When Cs₂MnSe₂ (Pccm) is calculated with r²SCAN+rVV10, the largest site-resolved magnetic moment is 4.19 Bohr magnetons, the Js is 0.00 T and the energy by which FM order is favored over the best competing order is -128 meV per magnetic atom.
We ran DFT-r2SCAN on FeNiP (P-62m) and found that its largest site-resolved magnetic moment is 1.60 Bohr magnetons, its Js is 0.00 T, its Fermi-level spin polarization magnitude is 0.00 % and its energy by which FM order is favored over the best competing order is -19.6 meV per magnetic atom.
We ran DFT-r2SCAN on V₄S₅ (C2/m) and found that its largest site-resolved magnetic moment is 2.15 Bohr magnetons and its Js is 0.00 T.
When KPtSe₂ (I4/mmm) is calculated with r²SCAN+rVV10 (remark: the magnetic order is undecided), the largest site-resolved magnetic moment is 0.13 Bohr magnetons, the Js is 0.05 T, the Fermi-level spin polarization magnitude is 31 % and the energy by which FM order is favored over the best competing order is 2 meV per magnetic atom.
When Fe₁₇Pt₂ (Fmmm) is calculated with DFT-r2SCAN, the largest site-resolved magnetic moment is 3.02 Bohr magnetons, the Js is 2.30 T, the Fermi-level spin polarization magnitude is 63 % and the energy by which FM order is favored over the best competing order is 40 meV per magnetic atom.
When Ti₁₃Sn₈N₇ (R-3m) is calculated with DFT-r2SCAN (remark: the magnetic order is undecided), the largest site-resolved magnetic moment is 0.08 Bohr magnetons, the Js is 0.03 T, the Fermi-level spin polarization magnitude is 2 % and the energy by which FM order is favored over the best competing order is 0.0 meV per magnetic atom.
When Sr₈MgGe₄Ta₃O₂₄ (Pm-3m) is calculated with DFT-r2SCAN (remark: the magnetic order is undecided), the largest site-resolved magnetic moment is 0.13 Bohr magnetons, the Js is 0.02 T and the Fermi-level spin polarization magnitude is 99 %.
We ran DFT-HSE06 on PbMn₃InAl₇Te₁₆ (P1) and found that its largest site-resolved magnetic moment is 4.52 Bohr magnetons and its Js is 0.00 T.
When ZrTiCo₄ (F-43m) is calculated with DFT-r2SCAN, the largest site-resolved magnetic moment is 1.48 Bohr magnetons, the Js is 0.60 T and the Fermi-level spin polarization magnitude is 8 %.
We ran DFT-r2SCAN on V4Mn5Co (P4/m) and found that its largest site-resolved magnetic moment is 2.80 Bohr magnetons, its Js is 0.50 T and its Fermi-level spin polarization magnitude is 23 %.
When ScTiN (R-3m) is calculated with DFT-r2SCAN (remark: the magnetic order is undecided), the largest site-resolved magnetic moment is 0.09 Bohr magnetons, the Js is 0.05 T, the Fermi-level spin polarization magnitude is 11 % and the energy by which FM order is favored over the best competing order is 0.0 meV per magnetic atom.
We ran DFT-r2SCAN on CoNi₂OsRh₂IrPt₃ (P4mm) (remark: the magnetic order is undecided) and found that its largest site-resolved magnetic moment is 2.22 Bohr magnetons, its Js is 0.23 T, its Fermi-level spin polarization magnitude is 28 % and its energy by which FM order is favored over the best competing order is -4 meV per magnetic atom.
When Cr₃SnC₆SbTe₂ (P3m1) is calculated with DFT-r2SCAN (remark: the magnetic order is undecided), the largest site-resolved magnetic moment is 3.45 Bohr magnetons, the Js is 0.14 T, the Fermi-level spin polarization magnitude is 15 % and the energy by which FM order is favored over the best competing order is -248 meV per magnetic atom.
We ran DFT-r2SCAN on Y₃IrGe₂ (Pnma) and found that its largest site-resolved magnetic moment is 0.05 Bohr magnetons, its Js is 0.03 T, its Fermi-level spin polarization magnitude is 44 % and its energy by which FM order is favored over the best competing order is 4 meV per magnetic atom.
We ran r²SCAN+U on Ba₄Ni₃Cr(P₂O₇)₄ (P1) (remark: the magnetic order is undecided) and found that its largest site-resolved magnetic moment is 2.98 Bohr magnetons, its Js is 0.12 T and its energy by which FM order is favored over the best competing order is -2 meV per magnetic atom.
When Cu₂MnN₂ (R-3m) is calculated with DFT-r2SCAN, the largest site-resolved magnetic moment is 2.31 Bohr magnetons, the Js is 0.40 T, the Fermi-level spin polarization magnitude is 64 % and the energy by which FM order is favored over the best competing order is 16 meV per magnetic atom.
We ran r²SCAN+U on CoSc₂O₄ (Fd-3m) and found that its largest site-resolved magnetic moment is 2.56 Bohr magnetons, its Js is 0.00 T and its energy by which FM order is favored over the best competing order is -3 meV per magnetic atom.
When BaCu3Ni3Mn(P2O7)4 (P2) is calculated with r²SCAN+U, the largest site-resolved magnetic moment is 4.19 Bohr magnetons, the Js is 0.00 T and the energy by which FM order is favored over the best competing order is -7.8 meV per magnetic atom.
We ran DFT-r2SCAN on Ni₄₈Ag₁₃Ge₁₇ (P3) (remark: the magnetic order is undecided) and found that its largest site-resolved magnetic moment is 0.06 Bohr magnetons, its Js is 0.02 T, its Fermi-level spin polarization magnitude is 25 % and its energy by which FM order is favored over the best competing order is 0.0 meV per magnetic atom.
We ran DFT-r2SCAN on Li₃Ca₈Co₅Si₈O₃₂ (P-1) (remark: the magnetic order is undecided) and found that its largest site-resolved magnetic moment is 2.78 Bohr magnetons, its Js is 0.07 T, its Fermi-level spin polarization magnitude is 34 % and its energy by which FM order is favored over the best competing order is -5.7 meV per magnetic atom.
When Co8Ir15Zn9 (P3m1) is calculated with DFT-r2SCAN, the largest site-resolved magnetic moment is 2.17 Bohr magnetons, the Js is 0.57 T, the Fermi-level spin polarization magnitude is 31 % and the energy by which FM order is favored over the best competing order is 5 meV per magnetic atom.
When chrysoberyl-type BeCr₂O₄ is calculated with r²SCAN+U, the largest site-resolved magnetic moment is 2.46 Bohr magnetons, the Js is 0.00 T and the energy by which FM order is favored over the best competing order is -13 meV per magnetic atom. In experiments on it, the ordered moment is 2.8 μB (olivine, for Cr, Cr II site, neutron diffraction).
When BaLa8 (C2/m) is calculated with r²SCAN+rVV10 (remark: the magnetic order is undecided), the largest site-resolved magnetic moment is 0.13 Bohr magnetons, the Js is 0.00 T and the Fermi-level spin polarization magnitude is 0.00 %.
We ran DFT-HSE06 on Cu2B2O5 (P-1) and found that its largest site-resolved magnetic moment is 0.78 Bohr magnetons, its Js is 0.00 T and its energy by which FM order is favored over the best competing order is -3 meV per magnetic atom.